Calculated properties

crystal, space group, system, theory, result
FeCo6Ga5, "Cmmm, orthorhombic", -, r²SCAN, volume per atom 11.6 Å³/atom
CoTiNb2O8, "C2, monoclinic", -, "r2SCAN+U, with HSE06's ε∞", static relative permittivity 94.8
In7SnO12, "R-3, rhombohedral", -, r²SCAN, "phonon-limited resistivity at 300 K along the most conductive direction (r2SCAN) 10.79 uOhm cm; resistivity anisotropy ρ_max/ρ_min (r2SCAN) 1.05; resistivity due to phonon scattering at 77 K, calculated with Ziman's formula 0.30 uOhm cm; phonon-limited (1/ρ)(dρ/dT) at T = 300 K from r2SCAN 0.543 % per K; electron transport lifetime τ_tr at 300 K (Drude model, r2SCAN) 50.3 fs; intraband plasma energy at the r2SCAN level 2.95 eV"
Te2Se(0 1 0) surface, "P21/c, monoclinic", -, r²SCAN, surface energy 0.08 J m⁻²
NaBaBr3, "Pnma, orthorhombic", -, DD-RSH-CAM with spin-orbit coupling, computed E_g 6.42 eV
BiGaO3, "Pmc21, orthorhombic", -, r²SCAN, algebraically smallest principal piezoelectric strain constant under a polar-axis field -7.4 pC/N; maximum shear-mode piezoelectric charge coefficient 82.6 pC/N; max. thickness-shear k² 28.7 %
Sr2Ag4Nb3O10, "Cmmm, orthorhombic", -, r2SCAN+rVV10, volume per atom 14.3 Å³/atom
ZnBeTe2, "R3m, rhombohedral", temperature: 300, HSE, c-axis lattice thermal conductivity at 300 K from the Boltzmann transport equation with HSE06 19.57 W/m-K; HSE06 gain in phonon thermal conductivity at 300 K on removing isotope scattering 7.6 %